First-principles data

At the DFT (PBEsol) level, cesium azide (CsN3) [R-3m] shows a static dielectric constant ε0 of 5.1.
According to DFT (r2SCAN), RbLaO2 [P63/mmc] has a static dielectric constant ε0 of 17.7.
According to DFT (PBEsol), BaCa3S4 [Cmmm] (sheared by +3% between the [001] and [100] axes) has a static dielectric constant ε0 of 14.3.
At the r2SCAN+D3(BJ)-ATM level, Na2LiAlH6 [Fm-3m] shows a static dielectric constant ε0 of 11.0.
According to DFT (PBEsol), Cd2HgZnSeS3 [Pmm2] (remark: doubtful) has a static dielectric constant ε0 of 12.7.
At the DFT (r2SCAN) level, FrRbK2OBr2 [I4mm] shows a static dielectric constant ε0 of 7.2.
According to DFT (PBEsol), zinc metasilicate (ZnSiO3) [R32] has a static dielectric constant ε0 of 17.8.
At the DFT (r2SCAN) level, cadmium fluoride (CdF2) [P42/mnm] shows a static dielectric constant ε0 of 7.2. As measured, CdF2 (Fm-3m) has a static permittivity of 8.33 (300 K, 100 kHz to 10 MHz).
According to r2SCAN+D3(BJ), Ac2SeSBr2 [P-4m2] (biaxial ε∥ = +1.5%, (001) plane) has a static dielectric constant ε0 of 12.5.
According to DFT (PBEsol), Mg4Zn3O7 [I4/mmm] has a static dielectric constant ε0 of 14.8.
At the r2SCAN+D4 level, Mg2Zn2STe3 [Pmm2] (uniaxial [100] strain of +3%) shows a static dielectric constant ε0 of 9.5.
According to DFT (PBEsol), KGeO6I [P312] (-1.2% uniaxial strain along [1-100]) has a static dielectric constant ε0 of 7.5.